clinoenstatite-type magnesium metagermanate by G0W0 with the Bethe-Salpeter equation (from r2SCAN) → energy of the lowest-lying direct excitonic state at the G₀W₀+BSE level 5.44 eV, theoretical binding energy of the exciton associated with the optical gap 0.52 eV